At the RPBE//rev-vdW-DF2 level, the reaction HCOOH* → COOH* + H* on Ru(0001) precovered with 1.3 PhEt per nm² (1.59 nm² cell, PhEt: ethylbenzene) (remark: the clean surface's cell may differ in width) shows a difference in gas-referenced transition-state energy between the covered and clean surfaces (covered − clean) of 0.47 eV.